Simulation summary

Crystal, System, Method, Remark, Transition-state energy referenced to the reactants at infinite separation [eV], ΔE‡ (from the adsorbed state) [eV], "ΔETS, inhibited minus uninhibited surface, each at its best site [eV]"
hydroxylated monoclinic HfO2(-111) surface with 2.3 terminal and 2.3 bridging OH groups per nm², "reaction Ru(tmm)(CO)3 → Ru(tmm)(CO)2* + CO (Ru(tmm)(CO)3 = tricarbonyl(trimethylenemethane)ruthenium) at a full inhibitor layer of (dimethylamino)trimethylsilane (bound by SiMe3(NMe2) + H* → SiC3H9* + C2H7N; 3.1 per nm²), 1.31 nm² periodic slab model", r²SCAN+rVV10, "not checked against measurements; from a constrained structure, not a true saddle", 4.40, 4.84, 3.87